Calculated properties

Task: estimate the r²SCAN result for the (101) surface plane of tetragonal Bi8 La4 Zn3 (I-42m, No. 121) (remark: on (101), N next to La, H to La and Zn).
Answer: r2SCAN activation energy for NH<sub>3</sub> dissociation from the gas phase 0.04 eV, r2SCAN dissociative adsorption energy of NH<sub>3</sub> (adjacent fragments) -0.83 eV and energy of the NH<sub>3</sub> dissociation transition state with the r2SCAN functional 0.038 eV

Q: What does r²SCAN give for the (010) surface plane of orthorhombic Au4 Ge2 La1 (Cmmm, No. 65) (remark: on (010), N next to La, H to Ge and La)?
A: The r2SCAN activation energy for NH<sub>3</sub> dissociation from the gas phase is 0.25 eV, the dissociation barrier of adsorbed NH<sub>3</sub> (r2SCAN) is 1.10 eV, the energy of the NH<sub>3</sub> dissociation transition state with the r2SCAN functional is 0.251 eV and the r2SCAN dissociative adsorption energy of NH<sub>3</sub> (adjacent fragments) is -0.69 eV.

Q: What does r²SCAN give for the (0001) surface plane of trigonal C2 Sb2 Ti3 V1 (P3m1, No. 156) (remark: on the first side of (0001), with the saddle 0.30 eV below the gas)?
A: The r2SCAN activation energy for NH<sub>3</sub> dissociation from the gas phase is 0.00 eV.

Task: estimate the r²SCAN result for the (10-10) surface plane of hexagonal Bi1 Sc2 Se1 (P-6m2, No. 187) (remark: on the Bi side of (10−10), with the saddle 0.57 eV below the gas).
Answer: r2SCAN activation energy for NH<sub>3</sub> dissociation from the gas phase 0.00 eV

Q: What does r²SCAN give for the (11-24) surface of CaSmGa (P63/mmc) (remark: on (11−24))?
A: The r2SCAN activation energy for NH<sub>3</sub> dissociation from the gas phase is 0.00 eV.

Task: estimate the r²SCAN result for the (11-20) surface plane of rhombohedral In1 Y4 Zn3 (R-3m, No. 166) (remark: on (11−20), with the saddle 0.13 eV below the gas).
Answer: r2SCAN activation energy for NH<sub>3</sub> dissociation from the gas phase 0.00 eV

Task: estimate the r²SCAN result for the (201) surface plane of monoclinic In5 Mg2 (C2/c, No. 15) (remark: on (201), N next to Mg, H to In and Mg).
Answer: r2SCAN activation energy for NH<sub>3</sub> dissociation from the gas phase 0.84 eV and energy of the NH<sub>3</sub> dissociation transition state with the r2SCAN functional 0.839 eV

Task: estimate the r²SCAN result for the (102) surface plane of stannite Cu<sub>2</sub>ZnSiTe<sub>4</sub> (remark: on (102), with the saddle 0.37 eV below the gas).
Answer: r2SCAN activation energy for NH<sub>3</sub> dissociation from the gas phase 0.00 eV